DFT results

With r2SCAN ΔSCF, we obtain for a Li atom occupying a Be lattice site in bromellite (beryllia) (charge -1, atom: Be with 4 O at 1.58 to 1.67 Å, 2.7 Å from the defect) (remark: such values missed their lab check, which had only other elements) a ΔBE(Be 1s) vs. defect-free bulk of -0.81 eV.

With r2SCAN ΔSCF, we obtain for a Be atom occupying a Ga lattice site adjacent to an O atom occupying a N lattice site in gallium(III) nitride (GaN) (charge 0, atom: Be with 3 N at 1.73 Å, part of the defect) (remark: such values missed their lab check, which had only other elements) a Be 1s core-level binding energy shift relative to substitutional Be on the Ga site in charge state -1 of 0.86 eV.